Simulation summary

Crystal & Space group & System & Theory & Remark & DOS within ~0.4 eV of E$_F$ [states/eV per atom] \\
\hline
RhV$_3$Hf$_2$ & R$\bar{3}$m & Zr substituting for Hf (Zr$_{Hf}$), 1 out of 8 & r2SCAN & doubtful: the average over energy may be far from the value at the Fermi level itself, and can even change the other way & 0.805 \\